Calculated properties

Formula & Case & Theory & Remark & Result \\
\hline
bare Ru(0001) & reaction [C4H9S]* + TiBr4 → Br* + [C4H9S]TiBr3 at a full inhibitor layer of butanethiol (bound by BuSH → C4H9S* + ½ H2; 5.7 per nm²), less one molecule per cell,, 1.57 nm² cell, gas at 10 Pa & transition-state theory on r2SCAN+rVV10 & not checked against measurements; from a constrained structure, not a true saddle; the adsorbed precursor is ionized, so this holds only at about one per cell; the products lie above the transition state; the top may be a constrained point on the way into the layer; with estimated vibrations & Arrhenius activation energy of the reaction from the adsorbed state (400 °C) 0.76 eV; log10 of the prefactor of the reaction from the adsorbed state in s⁻¹ (400 °C) 12.8; log10 of the rate constant of the reaction from the adsorbed state in s⁻¹ (400 °C) 7.1 \\
non-crystalline SiO$_{2}$ with an areal fluorine density of 4.1 atoms nm⁻² & reaction F* + MoOCl4 → Cl* + MoOFCl3, A = 1.45 nm², P = 10 Pa & transition-state theory on r2SCAN+rVV10 & this method missed its lab check on sticking probabilities; a higher saddle may lie on the way; one patch of a glass that a learned potential made; the slab has a lower form & Arrhenius activation energy of the reaction from the adsorbed state (250 °C) 1.26 eV; log10 of the prefactor of the reaction from the adsorbed state in s⁻¹ (250 °C) 12.1; log10 of the rate constant of the reaction from the adsorbed state in s⁻¹ (250 °C) -0.1; log10 of the reverse rate constant in s⁻¹ (250 °C) 6.5; log10 of the reaction probability per collision (250 °C) -11.4 \\
clean TiN(100) surface & reaction RuO4 → RuO3* + O* at a full inhibitor layer of diethyl sulfide (bound by Et2S → C2H5S* + C2H5*; 2.2 per nm²), A = 1.78 nm², P = 10 Pa & transition-state theory on r2SCAN+rVV10 & not checked against measurements; an unconfirmed saddle; its electronic state is in doubt; other bonds change too; with estimated vibrations & Arrhenius activation energy of the reaction from the adsorbed state (250 °C) 0.19 eV; log10 of the prefactor of the reaction from the adsorbed state in s⁻¹ (250 °C) 13.2; log10 of the rate constant of the reaction from the adsorbed state in s⁻¹ (250 °C) 11.3 \\
bare Cu(111) slab & reaction [C8H17O3P]H* + Hf(NMe2)4 → [C8H17O3P]Hf(NMe2)3* + HNMe2 (Hf(NMe2)4 = tetrakis(dimethylamido)hafnium) at a full inhibitor layer of octylphosphonic acid (bound by OctPO3H2 → PC8H18O3* + ½ H2; 5.4 per nm²), less one molecule per cell,, A = 1.48 nm², P = 10 Pa & transition-state theory on rev-vdW-DF2//r2SCAN+rVV10 & not checked against measurements; from a constrained structure, not a true saddle; the reference layer relaxed to a lower form; with estimated vibrations & Arrhenius activation energy of the reaction from the adsorbed state (250 °C) 4.64 eV; log10 of the rate constant of the reaction from the adsorbed state in s⁻¹ (250 °C) -34.8; log10 of the reaction probability per collision (250 °C) -50.8 \\
a-HfO$_{2}$ slab with 6.7 surface OH per nm² & reaction [C8H17S]* + HfCp(NMe2)3 → NMe2* + [C8H17S]Hf(C5H5)(NMe2)2 (HfCp(NMe2)3 = (cyclopentadienyl)tris(dimethylamido)hafnium) at a full inhibitor layer of 1-octanethiol (bound by OctSH + OH* → C8H17S* + H2O; 4.2 per nm²), less one molecule per cell,, A = 1.19 nm², P = 10 Pa & transition-state theory on HSE06-D3(BJ)//r2SCAN+rVV10 & not checked against measurements; from a constrained structure, not a true saddle; one patch of a glass that a learned potential made; with estimated vibrations & Arrhenius activation energy of the reaction from the adsorbed state (250 °C) 1.31 eV; log10 of the rate constant of the reaction from the adsorbed state in s⁻¹ (250 °C) -4.6; log10 of the reverse rate constant in s⁻¹ (250 °C) 3.7; log10 of the reaction probability per collision (250 °C) -16.4 \\
bare W(110) slab & reaction MoO2Cl2 → MoOCl2* + O* at a full inhibitor layer of butanethiol (bound by BuSH → C4H9S* + ½ H2; 6.1 per nm²), less one molecule per cell,, A = 1.48 nm², P = 10 Pa & transition-state theory on r2SCAN+rVV10 & not checked against measurements; from a constrained structure, not a true saddle; the adsorbed precursor is ionized, so this holds only at about one per cell; the rate leaves out the wait in a deeper state, so may be far too fast; the reference layer relaxed to a lower form; the top may be a constrained point on the way into the layer; with estimated vibrations & Arrhenius activation energy of the reaction from the adsorbed state (400 °C) 0.17 eV; log10 of the prefactor of the reaction from the adsorbed state in s⁻¹ (400 °C) 12.2; log10 of the rate constant of the reaction from the adsorbed state in s⁻¹ (400 °C) 10.9 \\